{"compound": "As2BaO11Ta2", "space_group": "R-3m", "system": "Nb(Ta) center, 25% Nb-doped", "method": "DFT (PBEsol)", "calculated largest E_g near the Fermi energy [eV]": 2.430, "calculated energy gap between occupied and unoccupied states [eV]": 2.430}
{"compound": "O4RhSb", "space_group": "P2_1/c", "system": "Ti(Sb) center, 12.5% Ti-doped", "method": "PBEsol+U", "calculated largest E_g near the Fermi energy [eV]": 0.334, "calculated energy gap between occupied and unoccupied states [eV]": 0.000}
{"compound": "Sr2Cu", "space_group": "C2/m", "system": "(010) surface, 6.4 Å film", "method": "vdW-DF3-opt2", "remark": "doubtful", "DOS near E_F (about ±0.2 eV) [states/eV per atom]": 0.745}
{"compound": "TaNb2WC3 (tantalum niobium tungsten carbide)", "space_group": "R3m", "method": "DFT (r2SCAN)", "a [Å]": 3.097, "c lattice constant [Å]": 30.61}
{"compound": "intermetallic Sc2HfGa", "space_group": "P4/mmm", "method": "PBEsol+SOC", "remark": "doubtful: it includes the strain energy of another functional's geometry", "formation enthalpy [eV/atom]": -0.32}
{"compound": "LaNi4Si2 (lanthanum nickel silicide)", "space_group": "I4/mcm", "method": "DFT (PBEsol)", "lowest zone-centre optic mode frequency (negative when imaginary) [cm^-1]": 47.80}
{"compound": "Rb2Zn3S4", "space_group": "Ibam", "system": "neutral Zn vacancy (site 1 of 2), 36-atom cell", "method": "TASK", "total magnetic moment per cell [μB]": 2, "highest spin magnetic moment among all atomic sites [μB]": 0.273}
{"compound": "intermetallic MoFe4Pt", "space_group": "F-43m", "method": "PBEsol+DMFT", "largest screened d-shell local moment in the paramagnetic phase [μB]": 1.385, "maximum equal-time d-shell moment [μB]": 2.195}